Calculated properties

When SnTaS$_{2}$ (P6$_{3}$/mmc, No. 194) (r²SCAN geometry) is calculated with PBEsol, the mean Fermi velocity v$_{F}$ is 8.99 ×10⁵ m/s. We ran r2SCAN on LaAuGe (P63mc) (r2SCAN structure) and found that its mean Fermi velocity v$_{F}$ is 4.19 ×10⁵ m/s. When rock-salt YAs (r²SCAN geometry) is calculated with PBEsol, the mean Fermi velocity v$_{F}$ is 7.00 ×10⁵ m/s. We ran r2SCAN on Ti$_{2}$GaC MAX phase (r²SCAN geometry) and found that its mean Fermi velocity v$_{F}$ is 5.15 ×10⁵ m/s. We ran r2SCAN + SOC on SrGaSn (P6$_{3}$/mmc, No. 194) (r²SCAN geometry) and found that its mean Fermi velocity v$_{F}$ is 5.20 ×10⁵ m/s. We ran LAK on LaAu$_{2}$ (P6/mmm, No. 191) (r²SCAN geometry) (remark: the lattice has imaginary phonons at 295 K in one or more functionals) and found that its mean Fermi velocity v$_{F}$ is 6.11 ×10⁵ m/s. We ran HSE06 on CaMo6S8 (R-3) (r2SCAN structure) and found that its mean Fermi velocity v$_{F}$ is 2.00 ×10⁵ m/s. When ScNiGa$_{2}$ (Cmcm, No. 63) (at the r2SCAN equilibrium geometry, lattice constants ordered a < c < b) is calculated with PBEsol, the mean Fermi velocity v$_{F}$ is 5.09 ×10⁵ m/s. When Nb$_{3}$Te$_{4}$ (P6$_{3}$/m, No. 176) (r²SCAN geometry) is calculated with r2SCAN (remark: without dispersion, so weakly bound layers or chains may lie too far apart), the mean Fermi velocity v$_{F}$ is 2.64 ×10⁵ m/s. When RuB2 (Pmmn) (r2SCAN structure, axes a < c < b) is calculated with r2SCAN + SOC, the mean Fermi velocity v$_{F}$ is 5.26 ×10⁵ m/s. When ScCuGe (P$\bar{6}$2m, No. 189) (r²SCAN geometry) is calculated with r2SCAN + SOC, the mean Fermi velocity v$_{F}$ is 3.84 ×10⁵ m/s. We ran LAK on Ta$_{2}$V$_{3}$Si (P6$_{3}$/mmc, No. 194) (r²SCAN geometry) and found that its mean Fermi velocity v$_{F}$ is 2.75 ×10⁵ m/s. We ran r2SCAN on PdBi (P6$_{3}$/mmc, No. 194) (r²SCAN geometry) and found that its mean Fermi velocity v$_{F}$ is 10.6 ×10⁵ m/s. We ran LAK on LuTl$_{3}$ (Pm$\bar{3}$m, No. 221) (r²SCAN geometry) and found that its mean Fermi velocity v$_{F}$ is 10.6 ×10⁵ m/s. We ran PBEsol on β-NbPt$_{3}$ (r2SCAN-relaxed structure, a < b < c) and found that its mean Fermi velocity v$_{F}$ is 3.47 ×10⁵ m/s. We ran PBEsol on Pt$_{3}$Tl$_{2}$ (P6$_{3}$/mmc, No. 194) (r²SCAN geometry) and found that its mean Fermi velocity v$_{F}$ is 5.24 ×10⁵ m/s. We ran r2SCAN + SOC on Rh4Pb5 (Fmmm) (r2SCAN structure, axes a < b < c) and found that its mean Fermi velocity v$_{F}$ is 3.79 ×10⁵ m/s. We ran PBEsol on La$_{4}$Si$_{4}$I$_{3}$ (C2/m, No. 12) (r2SCAN-optimized geometry with lattice parameters b < c < a) (remark: without dispersion, so weakly bound layers or chains may lie too far apart) and found that its mean Fermi velocity v$_{F}$ is 3.47 ×10⁵ m/s. When Hf$_{3}$As$_{2}$ (Pnma, No. 62) (r2SCAN-optimized geometry with lattice parameters b < c < a) is calculated with r2SCAN, the mean Fermi velocity v$_{F}$ is 3.45 ×10⁵ m/s. We ran r2SCAN on YMg4Cu (Cmmm) (r2SCAN structure, axes c < a < b) and found that its mean Fermi velocity v$_{F}$ is 5.30 ×10⁵ m/s. We ran LAK on Ti$_{3}$Rh$_{5}$ (Pbam, No. 55) (r²SCAN geometry, c < a < b setting) and found that its mean Fermi velocity v$_{F}$ is 3.61 ×10⁵ m/s. When LaTiGe$_{3}$ (P6$_{3}$/mmc, No. 194) (r²SCAN geometry) is calculated with r2SCAN + SOC, the mean Fermi velocity v$_{F}$ is 5.17 ×10⁵ m/s. When C15 HfW2 (Fd-3m) (r2SCAN structure) is calculated with PBEsol, the mean Fermi velocity v$_{F}$ is 6.56 ×10⁵ m/s. We ran HSE06 on Na2AuSn3 (P63/mmc) (r2SCAN structure) and found that its mean Fermi velocity v$_{F}$ is 6.30 ×10⁵ m/s. We ran r2SCAN on Nb3Ni2Si (Fd-3m) (r2SCAN structure) and found that its mean Fermi velocity v$_{F}$ is 1.53 ×10⁵ m/s. We ran HSE06 on Au2Bi (Fd-3m) (r2SCAN structure) and found that its mean Fermi velocity v$_{F}$ is 10.1 ×10⁵ m/s. We ran r2SCAN on ScRh$_{6}$P$_{4}$ (P$\bar{6}$, No. 174) (r²SCAN geometry) and found that its mean Fermi velocity v$_{F}$ is 2.65 ×10⁵ m/s. We ran LAK on YRhSn (P$\bar{6}$2m, No. 189) (r²SCAN geometry) and found that its mean Fermi velocity v$_{F}$ is 4.67 ×10⁵ m/s. When B$_{13}$C$_{2}$ (R$\bar{3}$m, No. 166) (r²SCAN geometry) is calculated with PBEsol, the mean Fermi velocity v$_{F}$ is 3.68 ×10⁵ m/s. When Rh6Sn4B (P63/mmc) (r2SCAN structure) is calculated with PBEsol, the mean Fermi velocity v$_{F}$ is 4.41 ×10⁵ m/s. We ran PBEsol on LuCu5 (F-43m) (r2SCAN structure) and found that its mean Fermi velocity v$_{F}$ is 4.13 ×10⁵ m/s. When Ca$_{2}$Ir$_{2}$Si (C2/c, No. 15) (r2SCAN-optimized geometry with lattice parameters b < c < a) is calculated with r2SCAN + SOC, the mean Fermi velocity v$_{F}$ is 4.42 ×10⁵ m/s.